{"compound": "TaW₂Ti₂", "space_group": "I4/mmm", "system": "cell parameters taken from TaW₂Mo₂", "method": "r²SCAN", "calculated band gap [eV]": 0.0}